Q: What does PET-OMAD-S (machine-learned potential) give for WTi2 in I4/mmm, #139 (-1.5% biaxial strain parallel to (001))?
A: The energy difference ΔE with respect to the unstrained lattice is 2.761 meV per atom and the avg. in-plane stress (+ = tension) is -1.901 GPa.

Q: What does PET-OMat-S (machine-learned potential) give for Fe5Pt2Ni3 in P4/mmm, #123 (-1% biaxial strain parallel to (001))?
A: The energy difference ΔE with respect to the unstrained lattice is 2.168 meV per atom and the avg. in-plane stress (+ = tension) is -2.947 GPa.

Q: What does PET-OMat-S (machine-learned potential) give for In4GaAs2Sb3 in R3m (+3% biaxial strain in the (001) plane)?
A: The energy difference ΔE with respect to the unstrained lattice is 15.40 meV per atom and the avg. in-plane stress (+ = tension) is 2.385 GPa.

Q: What does PET-OMat-S (machine-learned potential) give for GdCoNi4 in Cmmm (+1% uniaxial strain along [100])?
A: The energy difference ΔE with respect to the unstrained lattice is 0.652 meV per atom and the σ (uniaxial, tension positive) is 1.524 GPa.

Q: What does PET-MAD-S 1.6 (machine-learned potential) give for rock-salt TiN in Fm-3m, #225 (ε_[111] = -0.75%, uniaxial)?
A: The energy difference ΔE with respect to the unstrained lattice is 0.542 meV per atom and the σ (uniaxial, tension positive) is -2.357 GPa.

Task: estimate the MACE-MPA-0+D3(BJ) (machine-learned potential) result for SnSi4C5 in R3m, #160 (+3% biaxial strain parallel to (0001)).
Answer: energy difference ΔE with respect to the unstrained lattice 28.12 meV per atom and avg. in-plane stress (+ = tension) 12.33 GPa

Task: estimate the SevenNet-l3i5 (machine-learned potential) result for ZnSnO3 in R32 (-2.4% biaxial strain in the (0001) plane).
Answer: energy difference ΔE with respect to the unstrained lattice 12.93 meV per atom and avg. in-plane stress (+ = tension) -7.447 GPa

Task: estimate the PBEsol+D3 result for Mg5ZnO6 in C2/m, #12 (-1% biaxial strain parallel to (001)).
Answer: energy difference ΔE with respect to the unstrained lattice 2.387 meV per atom and avg. in-plane stress (+ = tension) -4.071 GPa

Task: estimate the revPBE result for HfO2 in P42/nmc (-3% biaxial strain in the (110) plane).
Answer: energy difference ΔE with respect to the unstrained lattice 26.98 meV per atom and avg. in-plane stress (+ = tension) -13.25 GPa

Q: What does LDA give for NbS2Cl2 in C2/m, #12 (-2.4% [100] uniaxial strain, lateral dimensions fixed)?
A: The energy difference ΔE with respect to the unstrained lattice is 3.423 meV per atom and the σ (uniaxial, tension positive) is -2.373 GPa.

Task: estimate the CHGNet 0.3.0 (machine-learned potential) result for Nb5Ge3 in I4/mcm (-1.5% biaxial strain in the (110) plane).
Answer: energy difference ΔE with respect to the unstrained lattice 3.270 meV per atom and avg. in-plane stress (+ = tension) -2.100 GPa

Task: estimate the Stillinger-Weber (force field) result for zinc-blende CdTe in F-43m (+1% uniaxial strain along [001], other dimensions held).
Answer: energy difference ΔE with respect to the unstrained lattice 0.474 meV per atom and σ (uniaxial, tension positive) 0.439 GPa